crystal  space group  system  theory  result
rhombohedral Cu3Li2KAs2  R-3m  temperature: 600, bands: hse06, doping: 20  Boltzmann transport at a constant relaxation time (r2SCAN's bands fitted to HSE06's, with spin-orbit coupling)  Seebeck coefficient at 600 K and an electron concentration of 10²⁰ cm⁻³ in the constant relaxation time approximation -232 μV/K; n-type conductivity mass at 600 K and a doping level of 10²⁰ cm⁻³ 0.37 mₑ; Fermi surface complexity factor at 600 K for an electron concentration of 10²⁰ cm⁻³ 7.0; (S²σ)_max for electron doping (CRTA, τ = 10 fs, T = 600 K) 51.6 μW/(cm K²); maximum n-type power factor along the best axis at 600 K (τ = 10 fs) 75.4 μW/(cm K²); thermoelectric power factor (PF) anisotropy ratio, best/worst axis, with electron doping optimized for the best axis (T = 600 K) 16.3
SnS2  P63/mmc  temperature: 600, doping: 20  a constant relaxation time in r2SCAN with spin-orbit coupling  Seebeck coefficient at 600 K and an electron concentration of 10²⁰ cm⁻³ in the constant relaxation time approximation -222 μV/K; Seebeck coefficient at 600 K and a hole concentration of 10²⁰ cm⁻³ in the constant relaxation time approximation 423 μV/K
PtUO4  Immm  temperature: 600, doping: 20  a constant relaxation time in r2SCAN with spin-orbit coupling  Seebeck coefficient at 600 K and an electron concentration of 10²⁰ cm⁻³ in the constant relaxation time approximation -435 μV/K; Seebeck coefficient at 600 K and a hole concentration of 10²⁰ cm⁻³ in the constant relaxation time approximation 294 μV/K
YAgTe2  P3m1  temperature: 600, bands: hse06, doping: 20  Boltzmann transport at a constant relaxation time (r2SCAN's bands fitted to HSE06's, with spin-orbit coupling)  Seebeck coefficient at 600 K and an electron concentration of 10²⁰ cm⁻³ in the constant relaxation time approximation -294 μV/K; n-type conductivity mass at 600 K and a doping level of 10²⁰ cm⁻³ 0.70 mₑ; Fermi surface complexity factor at 600 K for an electron concentration of 10²⁰ cm⁻³ 5.8; (S²σ)_max for electron doping (CRTA, τ = 10 fs, T = 600 K) 58.2 μW/(cm K²); maximum n-type power factor along the best axis at 600 K (τ = 10 fs) 86.1 μW/(cm K²); thermoelectric power factor (PF) anisotropy ratio, best/worst axis, with electron doping optimized for the best axis (T = 600 K) 18.7
rhombohedral Y2CF2  R-3m  temperature: 600, doping: 20  a constant relaxation time in r2SCAN with spin-orbit coupling  Seebeck coefficient at 600 K and an electron concentration of 10²⁰ cm⁻³ in the constant relaxation time approximation -259 μV/K; Seebeck coefficient at 600 K and a hole concentration of 10²⁰ cm⁻³ in the constant relaxation time approximation 438 μV/K
hexagonal YHTe  P-6m2  temperature: 600, doping: 20  a constant relaxation time in r2SCAN with spin-orbit coupling  Seebeck coefficient at 600 K and an electron concentration of 10²⁰ cm⁻³ in the constant relaxation time approximation -267 μV/K; Seebeck coefficient at 600 K and a hole concentration of 10²⁰ cm⁻³ in the constant relaxation time approximation 107 μV/K
rhombohedral SnAlTe  R-3m  temperature: 600, doping: 20  a constant relaxation time in r2SCAN with spin-orbit coupling  Seebeck coefficient at 600 K and an electron concentration of 10²⁰ cm⁻³ in the constant relaxation time approximation -175 μV/K; Seebeck coefficient at 600 K and a hole concentration of 10²⁰ cm⁻³ in the constant relaxation time approximation 63 μV/K
hexagonal lead(II) telluride (PbTe)  P63/mmc  temperature: 600, bands: hse06, doping: 20  Boltzmann transport at a constant relaxation time (r2SCAN's bands fitted to HSE06's, with spin-orbit coupling)  Seebeck coefficient at 600 K and an electron concentration of 10²⁰ cm⁻³ in the constant relaxation time approximation -124 μV/K; n-type conductivity mass at 600 K and a doping level of 10²⁰ cm⁻³ 0.20 mₑ; Fermi surface complexity factor at 600 K for an electron concentration of 10²⁰ cm⁻³ 4.0; (S²σ)_max for electron doping (CRTA, τ = 10 fs, T = 600 K) 22.2 μW/(cm K²); maximum n-type power factor along the best axis at 600 K (τ = 10 fs) 25.3 μW/(cm K²); thermoelectric power factor (PF) anisotropy ratio, best/worst axis, with electron doping optimized for the best axis (T = 600 K) 1.3
monoclinic Hg3O  C2/c  temperature: 600, doping: 20  a constant relaxation time in r2SCAN with spin-orbit coupling  Seebeck coefficient at 600 K and an electron concentration of 10²⁰ cm⁻³ in the constant relaxation time approximation -198 μV/K; Seebeck coefficient at 600 K and a hole concentration of 10²⁰ cm⁻³ in the constant relaxation time approximation 209 μV/K
As2TeSe2  R-3m  temperature: 600, doping: 20  a constant relaxation time in r2SCAN with spin-orbit coupling  Seebeck coefficient at 600 K and an electron concentration of 10²⁰ cm⁻³ in the constant relaxation time approximation -174 μV/K; Seebeck coefficient at 600 K and a hole concentration of 10²⁰ cm⁻³ in the constant relaxation time approximation 183 μV/K
orthorhombic PbCsSb  Imm2  temperature: 600, doping: 20  a constant relaxation time in r2SCAN with spin-orbit coupling  Seebeck coefficient at 600 K and an electron concentration of 10²⁰ cm⁻³ in the constant relaxation time approximation -309 μV/K; Seebeck coefficient at 600 K and a hole concentration of 10²⁰ cm⁻³ in the constant relaxation time approximation 250 μV/K
KAuTe  Cmcm  temperature: 600, doping: 20  a constant relaxation time in r2SCAN with spin-orbit coupling  Seebeck coefficient at 600 K and an electron concentration of 10²⁰ cm⁻³ in the constant relaxation time approximation -145 μV/K; Seebeck coefficient at 600 K and a hole concentration of 10²⁰ cm⁻³ in the constant relaxation time approximation 172 μV/K